DFT results

* In$_2$Ga$_2$PNAs$_2$ [Pm, monoclinic]: PBEsol heat of formation -0.2 eV/atom